Calculated properties

* Ta (space group P42/mnm, no. 136), Be diffusing interstitially: DFT (r2SCAN) (remark: this method missed its lab check) height of the highest saddle point above the substitutional configuration of the diffusing atom 1.90 eV